DFT results

SOGGA run on ScHg2AgSe4 (I-42m, no. 121) (remark: without LO-TO splitting) finished: highest Γ-point phonon frequency = 266 cm-1
PBEsol run on PtNbSi (Pnma, no. 62) (remark: without LO-TO splitting) finished: highest Γ-point phonon frequency = 430 cm-1